First-principles data

LAK with a full core hole on r2SCAN geometries run on amorphous In-Ga oxide (In:Ga = 1:1), O atom (neighbours In at 2.09 Å (which has 5 O), In at 2.10 Å (6 O), In at 2.16 Å (5 O)), defect-free, quenched sample 5, 1 eV broadening, energy scale calibrated to ZnO's measured peak (remark: not checked against measurements; a learned potential made the glass) finished: O K-edge absorption cross section at the 1st of 4 peaks = 0.97 Mb, O K-edge XAS peak cross-section (peak 2 of 4) = 0.64 Mb, photoabsorption cross-section σ at the 3rd of 4 O K-edge peaks = 0.65 Mb, O K-edge XAS peak cross-section (peak 4 of 4) = 0.40 Mb
r2SCAN with half a core hole run on InGaZnO₄ (amorphous, quench rate = 270 K/ps), mean spectrum of 8 random O atoms, defect-free, quenched sample 8, 1 eV broadening, energy scale calibrated to ZnO's measured peak (remark: not checked against measurements; a learned potential made the glass) finished: O K-edge absorption cross section at the 1st of 2 peaks = 0.98 Mb, O K-edge XAS peak cross-section (peak 2 of 2) = 0.94 Mb
LAK with a full core hole on r2SCAN geometries run on amorphous In-Ga oxide (In:Ga = 1:5), O atom (neighbours Ga at 1.85 Å (which has 4 O), Ga at 1.88 Å (4 O), Ga at 1.97 Å (4 O); 2.48 Å from the defect) at an O vacancy (charge +2; the missing O was bonded to 4 Ga; nearest metals Ga at 2.1 Å, Ga at 2.3 Å, Ga at 2.4 Å, Ga at 2.7 Å and Ga at 3.1 Å), 1 eV broadening, energy scale calibrated to ZnO's measured peak (remark: not checked against measurements; a learned potential made the glass; includes a lasting rearrangement of the glass) finished: O K-edge absorption cross section at the 1st of 4 peaks = 1.03 Mb, O K-edge XAS peak cross-section (peak 2 of 4) = 1.11 Mb, photoabsorption cross-section σ at the 3rd of 4 O K-edge peaks = 0.55 Mb, O K-edge XAS peak cross-section (peak 4 of 4) = 0.36 Mb
LAK with a full core hole on r2SCAN geometries run on indium gallium oxide (amorphous, 2 In per 1 Ga), O atom (neighbours Ga at 1.88 Å (which has 4 O), In at 2.13 Å (5 O), In at 2.23 Å (5 O), In at 2.53 Å (6 O); 1.82 Å from the defect) at an O vacancy (charge +2; the missing O was bonded to 1 In and 2 Ga; nearest metals Ga at 2.1 Å, Ga at 2.2 Å, In at 2.3 Å, Ga at 3.2 Å and In at 3.5 Å), 1 eV broadening, energy scale calibrated to ZnO's measured peak (remark: not checked against measurements; a learned potential made the glass) finished: O K-edge absorption cross section at the 1st of 3 peaks = 1.53 Mb, O K-edge XAS peak cross-section (peak 2 of 3) = 0.68 Mb, photoabsorption cross-section σ at the 3rd of 3 O K-edge peaks = 0.42 Mb
LAK with a full core hole on r2SCAN geometries run on indium zinc oxide (amorphous, 1 In per 5 Zn), O atom (neighbours Zn at 1.95 Å (which has 4 O), Zn at 2.03 Å (4 O), Zn at 2.16 Å (4 O), In at 2.25 Å (6 O)), defect-free, quenched sample 3, 1 eV broadening, energy scale calibrated to ZnO's measured peak (remark: not checked against measurements; a learned potential made the glass) finished: O K-edge absorption cross section at the 1st of 3 peaks = 1.09 Mb, O K-edge XAS peak cross-section (peak 2 of 3) = 0.91 Mb, photoabsorption cross-section σ at the 3rd of 3 O K-edge peaks = 0.40 Mb
r2SCAN with a full core hole run on indium gallium oxide (amorphous, 1 In per 2 Ga), O atom (neighbours Ga at 1.84 Å (which has 4 O), Ga at 1.92 Å (5 O), Ga at 1.98 Å (6 O)), defect-free, quenched sample 4, 1 eV broadening, energy scale calibrated to ZnO's measured peak (remark: not checked against measurements; a learned potential made the glass) finished: O K-edge absorption cross section at the 1st of 3 peaks = 1.28 Mb, O K-edge XAS peak cross-section (peak 2 of 3) = 0.68 Mb, photoabsorption cross-section σ at the 3rd of 3 O K-edge peaks = 0.44 Mb
r2SCAN with a full core hole run on amorphous Ga-Zn oxide (Ga:Zn = 1:1), O atom (of a hydroxyl; neighbours Ga at 1.88 Å (which has 4 O), Zn at 2.07 Å (5 O), Zn at 2.27 Å (5 O); H at 1.001 Å; 1.0 Å from the defect) at interstitial H (charge +1; as a hydroxyl; nearest metals Ga at 2.2 Å, Zn at 2.4 Å, Zn at 2.5 Å, Zn at 2.6 Å and Ga at 2.7 Å), 1 eV broadening, energy scale calibrated to ZnO's measured peak (remark: not checked against measurements; a learned potential made the glass) finished: σ_abs at the only O K-edge peak = 1.50 Mb
LAK with a full core hole on r2SCAN geometries run on amorphous In-Zn oxide (In:Zn = 2:1), O atom (neighbours In at 2.04 Å (which has 5 O), In at 2.16 Å (5 O), In at 2.17 Å (5 O)), defect-free, quenched sample 7, 1 eV broadening, energy scale calibrated to ZnO's measured peak (remark: not checked against measurements; a learned potential made the glass) finished: O K-edge absorption cross section at the 1st of 3 peaks = 1.08 Mb, O K-edge XAS peak cross-section (peak 2 of 3) = 0.91 Mb, photoabsorption cross-section σ at the 3rd of 3 O K-edge peaks = 0.39 Mb
r2SCAN with a full core hole run on gallium zinc oxide (amorphous, 5 Ga per 1 Zn), O atom (neighbours Ga at 1.81 Å (which has 4 O), Ga at 1.88 Å (4 O), Ga at 1.88 Å (5 O)), defect-free, quenched sample 5, 1 eV broadening, energy scale calibrated to ZnO's measured peak (remark: not checked against measurements; a learned potential made the glass) finished: σ_abs at the only O K-edge peak = 1.10 Mb
LAK with a full core hole on r2SCAN geometries run on In₂O₃ in the amorphous phase, O atom (of a hydroxyl; neighbours In at 2.10 Å (which has 6 O), In at 2.27 Å (6 O), In at 2.48 Å (7 O); H at 0.973 Å; 0.97 Å from the defect) at interstitial H (charge +1; as a hydroxyl; nearest metals In at 2.4 Å, In at 2.4 Å, In at 2.5 Å, In at 2.7 Å and In at 3.5 Å), 1 eV broadening, energy scale calibrated to ZnO's measured peak (remark: not checked against measurements; a learned potential made the glass; the structure isn't a minimum in HSE06) finished: O K-edge absorption cross section at the 1st of 2 peaks = 1.60 Mb, O K-edge XAS peak cross-section (peak 2 of 2) = 0.87 Mb
r2SCAN with a full core hole run on amorphous Ga-Zn oxide (Ga:Zn = 1:5), O atom (of a hydroxyl; neighbours Zn at 1.99 Å (which has 4 O), Zn at 2.00 Å (5 O), Zn at 2.07 Å (5 O); H at 1.008 Å; 1.01 Å from the defect) at interstitial H (charge +1; as a hydroxyl; nearest metals Zn at 2.4 Å, Zn at 2.5 Å, Zn at 2.5 Å, Zn at 2.6 Å and Zn at 2.8 Å), 1 eV broadening, energy scale calibrated to ZnO's measured peak (remark: not checked against measurements; a learned potential made the glass; includes a lasting rearrangement of the glass) finished: O K-edge absorption cross section at the 1st of 2 peaks = 0.93 Mb, O K-edge XAS peak cross-section (peak 2 of 2) = 1.35 Mb
LAK with a full core hole on r2SCAN geometries run on amorphous indium gallium zinc oxide with an atomic ratio of In:Ga:Zn = 1:3:2, O atom (neighbours Ga at 1.84 Å (which has 4 O), Ga at 1.88 Å (5 O), In at 2.17 Å (5 O)), defect-free, quenched sample 7, 1 eV broadening, energy scale calibrated to ZnO's measured peak (remark: not checked against measurements; a learned potential made the glass) finished: O K-edge absorption cross section at the 1st of 3 peaks = 1.01 Mb, O K-edge XAS peak cross-section (peak 2 of 3) = 1.02 Mb, photoabsorption cross-section σ at the 3rd of 3 O K-edge peaks = 0.59 Mb
r2SCAN with a full core hole run on amorphous In-Ga-Zn oxide (In:Ga:Zn = 3:2:1), O atom (neighbours Ga at 1.83 Å (which has 4 O), Zn at 1.86 Å (4 O), In at 2.17 Å (6 O); 2.95 Å from the defect) at an O vacancy (charge 0; the missing O was bonded to 2 In and 1 Zn; nearest metals In at 1.6 Å, In at 2.3 Å, Ga at 2.8 Å, Zn at 2.9 Å and Ga at 3.4 Å), 1 eV broadening, energy scale calibrated to ZnO's measured peak (remark: not checked against measurements; a learned potential made the glass) finished: O K-edge absorption cross section at the 1st of 4 peaks = 1.09 Mb, O K-edge XAS peak cross-section (peak 2 of 4) = 0.86 Mb, photoabsorption cross-section σ at the 3rd of 4 O K-edge peaks = 0.42 Mb, O K-edge XAS peak cross-section (peak 4 of 4) = 0.37 Mb
r2SCAN with half a core hole run on amorphous In-Ga-Zn oxide (In:Ga:Zn = 2:1:3), O atom (of a hydroxyl; neighbours Zn at 2.06 Å (which has 4 O), In at 2.28 Å (5 O), In at 2.38 Å (5 O); H at 0.981 Å; 0.98 Å from the defect) at interstitial H (charge +1; as a hydroxyl; nearest metals Zn at 2.4 Å, In at 2.7 Å, In at 2.7 Å, Zn at 2.9 Å and Zn at 3.0 Å), 1 eV broadening, energy scale calibrated to ZnO's measured peak (remark: not checked against measurements; a learned potential made the glass) finished: O K-edge absorption cross section at the 1st of 2 peaks = 0.82 Mb, O K-edge XAS peak cross-section (peak 2 of 2) = 1.47 Mb
r2SCAN with half a core hole run on amorphous indium gallium zinc oxide with an atomic ratio of In:Ga:Zn = 1:4:1, O atom (neighbours Zn at 1.97 Å (which has 4 O), Zn at 2.00 Å (5 O), Ga at 2.06 Å (5 O), In at 2.25 Å (5 O)), defect-free, quenched sample 6, rearranged to a lower form, 1 eV broadening, energy scale calibrated to ZnO's measured peak (remark: not checked against measurements; a learned potential made the glass) finished: O K-edge absorption cross section at the 1st of 4 peaks = 1.08 Mb, O K-edge XAS peak cross-section (peak 2 of 4) = 1.24 Mb, photoabsorption cross-section σ at the 3rd of 4 O K-edge peaks = 0.95 Mb, O K-edge XAS peak cross-section (peak 4 of 4) = 0.94 Mb
LAK with a full core hole on r2SCAN geometries run on gallium zinc oxide (amorphous, 1 Ga per 2 Zn), O atom (neighbours Ga at 1.87 Å (which has 4 O), Zn at 1.98 Å (4 O), Zn at 2.00 Å (4 O), Zn at 2.09 Å (4 O)), defect-free, quenched sample 2, 1 eV broadening, energy scale calibrated to ZnO's measured peak (remark: not checked against measurements; a learned potential made the glass) finished: σ_abs at the only O K-edge peak = 1.34 Mb